{"formula": "(010)-oriented Sc2CoSiGe surface", "sg": "C2/m", "case": "thickness t = 3.9 Å", "xc": "PBEsol", "density of states within about 0.2 eV of the Fermi level [states/eV per atom]": 0.977}
{"formula": "Fe3Si (triiron silicide)", "sg": "P6_3/mmc", "case": "(0001) slab, thickness t = 4.1 Å", "xc": "vdW-DF-C09", "density of states within about 0.2 eV of the Fermi level [states/eV per atom]": 1.063, "spin polarisation near the Fermi level [%]": 11.95, "largest spin moment on one atom [μB]": 1.864}
{"formula": "YGe3", "sg": "Cmcm", "case": "(110) surface, 3.9 Å film", "xc": "r2SCAN", "density of states within about 0.2 eV of the Fermi level [states/eV per atom]": 0.448}
{"formula": "(100)-oriented AuSn surface", "sg": "Pnma", "case": "thickness t = 17.3 Å", "xc": "r2SCAN", "density of states within about 0.2 eV of the Fermi level [states/eV per atom]": 0.444}